Computed values

compound, space group, case, functional, remark, result
"amorphous multicomponent oxide with In, Ga and Zn cations in a mole ratio of 5:1:6", -, "In atom (bonded to 5 O; 3.31 Å from the defect) at interstitial H (charge +1; as a hydroxyl; nearest metals Ga at 2.6 Å, In at 2.7 Å, In at 2.8 Å, In at 2.9 Å and Zn at 3.3 Å)", r²SCAN, "not checked against measurements; a learned potential made the glass; without the cell's charged background, about 0.2 eV higher per unit of positive charge; with the core hole its sign may differ", initial-state ΔBE(In 1s) vs. the In mean in the defect-free film -0.17 eV; initial-state In 1s core-level binding energy shift relative to the same atom in the defect-free structure 0.14 eV
TaC, "Fm3̄m, no. 225", "shear plane (111), shear direction [112̄], remaining stresses zero", r²SCAN, past the first instability in r2SCAN, shear component of the Cauchy stress at an imposed shear strain of 14% 33.2 GPa; shear component of the Cauchy stress at an imposed shear strain of 17.5% 39.1 GPa; shear component of the Cauchy stress at an imposed shear strain of 21% 43.7 GPa; shear component of the Cauchy stress at an imposed shear strain of 24.5% 46.6 GPa; shear component of the Cauchy stress at an imposed shear strain of 28% 48.9 GPa; shear component of the Cauchy stress at an imposed shear strain of 31.5% 51.1 GPa
low quartz (SiO₂), -, "sulfur at the oxygen position next to tin at the silicon position, charge +1, spin 1/2, about C1 symmetry, nucleus: Sn with 3 O at 1.88 to 1.91 Å and 1 S at 2.45 Å, part of the defect, 2.45 Å from the atom with the most spin", HSE, the isotropic part lacks core polarization, smallest-magnitude ¹¹⁹Sn A-tensor principal component 159 MHz; intermediate-magnitude principal component of the tin-119 hyperfine interaction 162 MHz; principal ¹¹⁹Sn hyperfine coupling constant of largest magnitude 191 MHz
bare Ir(111) slab, -, "O atom (in C5H7O2; bonded to C, and to Ir of the surface; O-C 1.25 Å, O-surface Ir 2.14 Å) of the adsorbed product of the step Cu(acac)2 → Cu(acac)* + acac*, adsorption density 0.98 nm⁻²", PBEsol ΔSCF on r2SCAN+rVV10 geometries, "its lab check passed, but had no case like this; the product may have lower forms", BE(O 1s) relative to the Fermi edge with single-line experimental calibration 531.36 eV
"Al- and Ta-codoped o-Hf₀.₅Zr₀.₅O₂ (Pca2₁), Al at 6.25% and Ta at 6.25% of the cation sublattice", -, "0% biaxially strained (001) film, disorder represented by a single Hf₁₄Zr₁₄Al₂Ta₂O₆₄ SQS, concerted polarization flip, polar and spacer layers exchanging roles", DFT-LDA, not checked against measurements, "ΔEsw (switching barrier) 52.7 meV per formula unit; ΔE between final and initial polarization states, E_final − E_initial, with dopants kept on their original sites 9.4 meV per formula unit; ferroelectric polarization Ps along c, half of the total reversal 2P_s 52.1 μC/cm²"
zinc-blende AlAs, "F4̄3m, no. 216", interstitial phosphorus atom, HSE, a lower state may be missing; the guest may have taken a host atom's site; a charge may not be stable; a further charge may be stable; this method missed its lab check, most positive stable charge 3 e
rutile SnO₂, -, "osmium at the tin position, N↑ − N↓ equivalent to 0 μB at q = +2 and 1 μB at q = +1, higher-lying local minimum at q = +1", HISS, a lower electronic state was found; such values missed their lab check, "Franck–Condon energy EFC in final charge state +2, from the ground-state geometry of initial charge state +1 0.94 eV; HR factor, q = +2, starting at the q = +1 geometry 20; ħω_eff, charge state q = +2, along the +2/+1 configuration coordinate 40 meV; Franck–Condon energy EFC in final charge state +1, from the ground-state geometry of initial charge state +2 0.96 eV; HR factor, q = +1, starting at the q = +2 geometry 20; ħω_eff, charge state q = +1, along the +2/+1 configuration coordinate 40 meV"
a single Pb adatom on Rh(110), -, -, transition-state theory on r2SCAN+rVV10 with PBEsol's prefactor, this method missed its lab check on barriers; the slab's magnetism may be an artefact, single-path hopping rate in the most favorable direction at 25 °C 5.4e+06 s⁻¹; single-path hopping rate in the most favorable direction at 100 °C 6.4e+07 s⁻¹; single-path hopping rate in the most favorable direction at 250 °C 1e+09 s⁻¹; single-path hopping rate in the most favorable direction at 400 °C 4.9e+09 s⁻¹
polar orthorhombic (Pca21) Hf0.5Zr0.5O2 with La on 6.25% of the cation sites and Cl on 3.12% of the anion sites, -, "stress-free, one quasi-random Hf15Zr15La2O62Cl2 cell, uniform polarization reversal through the tetragonal structure", r2SCAN+rVV10, this method missed its lab check; the tetragonal structure is distorted; real films switch at far lower fields, "intrinsic coercive field for forward switching, from the steepest slope of the energy path 16.3 MV/cm; intrinsic coercive field from the maximum slope of the switching path, backward 12.6 MV/cm"
a-SiO₂ on a-InGaZnO₄, -, O atom (bonded to 2 Si at 1.79 to 1.91 Å and 1 In at 2.19 Å; 2.4 Å from the defect's centre; 0.4 Å into the amorphous SiO2 from the interface) at interstitial O (charge -2; 1.6 Å into the amorphous SiO2 from the interface) in a stack, PBEsol ΔSCF on HSE06 geometries, atoms' shifts narrowly missed their lab check; one small model of the interface; includes a wider rearrangement of the stack; atoms move off their sites; includes this model's interface dipole, "O 1s CLS vs. mean BE inside defect-free a-InGaZnO₄ -0.81 eV; O 1s initial-state shift with respect to the average binding energy in the interior of the amorphous InGaZnO₄ without the defect -1.37 eV; O 1s binding energy shift arising from final-state effects, relative to the average line inside the amorphous InGaZnO₄ in the absence of the defect 0.56 eV"
monoclinic Ga₂O₃, -, "lithium at the gallium position next to lithium at the gallium position, defect charge -1, S = 1/2, Ga positions (4 × O, d_avg = 1.84 Å) and (4 × O, d_avg = 1.84 Å), ~C2 point symmetry", PBEsol on HSE06 geometries, -, N↑ − N↓ summed over all Ga atoms -0.01 electrons; N↑ − N↓ summed over all Li atoms 0.00 electrons; N↑ − N↓ summed over all O atoms 1.01 electrons
the reaction Al(CH3)2Cl* → Al(CH3)2* + Cl* on Al/Sc-terminated Al3Sc(111) precovered with 10.3 Sc per nm², -, 1.16 nm² cell, optB88-vdW//rev-vdW-DF2, the same calculation in rev-vdW-DF2 missed its lab check on clean surfaces' barriers; no saddle was found on the path, "highest energy on the proposed pathway, relative to the vapor-phase reactant -2.89 eV"
"(2×1) Si(100) with Br on every dimer atom, one each, after 6.8 nm⁻² of the Br is displaced by F", -, "reaction Br(surface) + HF(g) → F(surface) + HBr(g), periodic surface cell, 1.18 nm² in area", RPA@PBEsol//r2SCAN+rVV10, r2SCAN+rVV10 missed its lab check on metals, ΔEr averaged over coverage from 0 to this value -0.07 eV
amorphous In-Ga-Zn oxide (In:Ga:Zn = 2:3:1), -, "O atom (bonded to 2 In and 1 Ga at 1.88 to 2.16 Å), defect-free, quenched sample 4", HSE06 on r2SCAN geometries, such values missed their lab check; a learned potential made the glass, C_Q(¹⁷O) 5.62 MHz
reaction Ru(dmbd)(CO)3* → Ru(CO)3* + dmbd* on Al-terminated RuAl(100) precovered with 6.2 CH3 per nm², -, "1.61 nm² cell, dmbd: 2,3-dimethylbutadiene", optB88-vdW//rev-vdW-DF2, the same calculation in rev-vdW-DF2 missed its lab check on clean surfaces' barriers; a lower path may have been missed; DFT didn't follow the whole path, energy barrier for the surface reaction from the adsorbed initial state 1.27 eV; transition-state energy relative to the gas-phase reactant 0.40 eV
hydroxylated α-Al₂O₃(0001) surface with 15.3 bridging OH groups per nm², -, "band of the Al-O stretch of OH bonded to two Al (one mode per cell) at the reacting site after the step O-H* + RuCp2 → O-Ru(C5H5)* + CpH, computational cell 1.4 nm² in area", rev-vdW-DF2, the product may have lower forms, mean length of the bonds involved in the stretch 1.835 Å
a-HfO₂ on a-InGaZnO₄, -, O atom (bonded to 3 Hf at 1.99 to 2.04 Å; 5.8 Å into the amorphous HfO2 from the interface) in a stack, HSE06 ΔSCF, atoms' shifts narrowly missed their lab check; one small model of the interface, ΔEB(O 1s) referenced to the average line position inside the a-HfO₂ layer 0.19 eV
bilayer of MoSiGeN4 (N-Si-N-Mo-N-Ge-N from the bottom) in AbBcBbA CaAbAaC stacking, -, "atomic planes listed from the bottom, A/B/C for anions and a/b/c for cations", optB86b-vdW, not checked against measurements, Ev vs. top-surface vacuum level -5.905 eV; CBM energy referenced to the top-surface vacuum level -5.214 eV
otherwise adsorbate-free InN(101̄0) surface, -, "reaction H2(g) + CH3* → H* + CH4(g) (exchange with a surface group; the molecule's H atom bonds to the surface group's C atom, and the rest of the molecule stays on the surface) at a surface In atom, adjacent N-H group, surface supercell of 1.61 nm²", RPBE//r2SCAN+rVV10, not checked against measurements, activation energy from the adsorbed state 1.18 eV; saddle-point energy relative to the separated reactants 1.24 eV; activation energy of the reverse reaction starting from the adsorbed products 1.20 eV; overall energy barrier including desorption (largest rise from any state to a later one) 1.24 eV
bilayer of GaSe-type Ga2SSe (Se-Ga-Ga-S from the bottom) on ZrS2 in AbC AccA stacking, -, "stacking notation starts at the bottom, capitals mark anions, common in-plane lattice imposed on the layers", optB86b-vdW, not checked against measurements, Ev vs. top-surface vacuum level -6.224 eV; CBM energy referenced to the top-surface vacuum level -5.608 eV
ordered GeSe₀.₇₅S₀.₂₅, "P1̄, no. 2", "bismuth at the sulfur position, ordered alloy", HSE, -, "nearest-neighbour Bi–Ge distance, charge state +1 2.78 Å; Bi off-site displacement, q = +1 0.45 Å; nearest-neighbour Bi–Ge distance, charge state 0 2.76 Å; Bi off-site displacement, q = 0 0.17 Å; nearest-neighbour Bi–Ge distance, charge state -1 2.75 Å; Bi off-site displacement, q = -1 0.26 Å"
MoSi2, P6222, "C40 structure, in tension along [0001], other stresses relaxed", r²SCAN, "treated as a metal, though r2SCAN gives it a small gap; past the first instability in r2SCAN", true stress in tension at 15% strain 31.1 GPa; true stress in tension at 17.5% strain 33.2 GPa; true stress in tension at 20% strain 34.8 GPa; true stress in tension at 22.5% strain 35.8 GPa; true stress in tension at 25% strain 36.4 GPa; true stress in tension at 27.5% strain 36.5 GPa
aqueous H₂O₂ with HF oxidizing the Ge-Ge bond of the germanium model cluster GeH₂(OH)-GeH₃, -, "3 additional explicit water molecules, 1 M preassociated etchant, stepwise oxidation", ωB97M-V/SMD//B3LYP-D4, "this method missed its lab check; no saddle was found, so a constrained structure stands in for it", Eel(TS1) − Eel(separated reactants) for Ge–O bond formation with H transfer 18.4 kJ mol⁻¹
the aqueous cleavage of the Si-O bond of Si(OH)F2-OH by H2PO4⁻, -, "3 further explicit waters, etchant at 1 mol/L, associative path", LC-ωPBE-D3(BJ)/SMD//B3LYP-D4, this method missed its lab check, "Gibbs free energy of association of the separated reactants into the reactant complex at 25 °C -12.0 kJ mol⁻¹; ΔG‡(TS1) vs. separated reactants (Si–O formation, 25 °C) 8.0 kJ mol⁻¹; free energy of intermediate 1 (adduct) at 25 °C with respect to the separated reactants -9.2 kJ mol⁻¹; ΔG of TS2 vs. separated reactants (H transfer, 25 °C) 16.4 kJ mol⁻¹; free energy of intermediate 2 (an adduct) with respect to the isolated reactants at 25 °C 16.6 kJ mol⁻¹; G(TS3, Si-O breaking) − ΣG(isolated reactants) at 25 °C 29.4 kJ mol⁻¹"
wurtzite AlN, -, "hafnium at the aluminum position next to zirconium at the aluminum position, charge 0, spin 1, about Cs symmetry, nucleus: Hf with 5 N at 2.05 to 2.88 Å, part of the defect, 2.84 Å from the atom with the most spin", PBEsol on HSE06 geometries, "hardly checked against measurements for such a metal; the ground state is unsure; the orbital term is left out, and may be large; the isotropic part lacks core polarization", Hf-177 isotropic HFCC 15.0 MHz; axial part (A∥ − A_iso)/2 of the ¹⁷⁷Hf hyperfine tensor -5.76 MHz
amorphous In-Ga-Zn oxide (In:Ga:Zn = 1:2:1), -, "In atom (bonded to 6 O; 3.07 Å from the defect) at an O vacancy with one H 3.5 Å away (charge -1; as H on metal; the missing O was bonded to 1 In and 2 Ga; the metals nearest to the vacant site are In at 1.5 Å, Ga at 1.7 Å, In at 2.6 Å, Ga at 2.9 Å and Ga at 3.2 Å)", r²SCAN, "such values missed their lab check, which had only other elements; a learned potential made the glass; metals trap two of the electrons, and in HSE06 such forms are almost never as stable as charge +1", QCC C_Q for In-115 218 MHz; electric field gradient asymmetry parameter 0.58
"thermal ALD of NiAl from bis(ethylcyclopentadienyl)nickel with subsequent Al(CH₃)₃ doses, on the (100) face of NiAl terminated by Al", -, "doses: 10 Pa for 2 s then 100 Pa for 10 s, with 5 s purges", a mean-field microkinetic model on RPBE//rev-vdW-DF2 (worse than guessing on published processes), "this model missed its lab check; the model has no sink for the precursor's carbon, so any that stays limits growth; saturation is unsure, as dense layers rebuild the surface; no growth of NiAl, with solid C favoured; that may be false, as this functional puts deposition too far uphill", net Al growth per cycle at 200 °C 0.0060 atoms/nm²; net Ni growth per cycle at 200 °C 0.00 atoms/nm²
V_Ga near the interface of SiO₂ on the polar faces of Al₀.₂₅Ga₀.₇₅N, -, "3.9 Å deep in Al₀.₂₅Ga₀.₇₅N from interface 2, the N-polar (0001̄) face of Al₀.₂₅Ga₀.₇₅N in contact with SiO₂, 4-fold N coordinated", HSE, one site in one model; the defect moves or rebonds away from this site; includes a wider rearrangement of the stack; not converged with the cell's size; this method missed its lab check, effective correlation energy U_eff at charge state +3 1.01 eV
amorphous HfO2 on amorphous Al2O3, -, Al atom (bonded to 3 O at 1.78 to 1.89 Å and 1 Hf at 3.10 Å; 1.4 Å from the defect's centre; at the interface) at an O vacancy (charge 0; 0.1 Å into the amorphous Al2O3 from the interface) in a stack, r2SCAN ΔSCF on HSE06 geometries, atoms' shifts narrowly missed their lab check; one small model of the interface; a lower structure may be missing; the frozen core made Al's shifts 12% off in test molecules, Al 2p CLS vs. mean BE inside defect-free a-Al₂O₃ -1.45 eV
perovskite BaZrO3 with 2 Ta for Zr and 1 Ba vacancy in 8 formula units, -, "lowest arrangement found, stress-free, space group R-3m, pseudocubic axes a ≤ b ≤ c", DFT-LDA, the same calculation in PBEsol on the r2SCAN+rVV10 structure missed its lab check, aa component of the electronic dielectric tensor 4.97; high-frequency dielectric constant along b 4.97; optical dielectric constant along the c axis 4.97
otherwise H-covered Ge(001)-2×1, -, "reaction GeCl4(g) → GeCl3* + Cl* (dissociative adsorption) at the two atoms of one dimer (bare Ge and bare Ge), 2.56 nm² cell", HSE06-D3(BJ)//r2SCAN+rVV10, not checked against measurements, "E_ads of the unreacted molecule (negative = bound) -0.63 eV; overall reaction energy, from the separated reactants to the product -2.76 eV"
the reaction Pt(acac)2* → Pt(CH3C(O)CHC(CH2)O)(acac)* + H* on Pt(111), -, acac: acetylacetonate, rev-vdW-DF2, this method puts whole depositions too far uphill, "reaction energy E_rxn, non-interacting separate adsorbates -0.35 eV"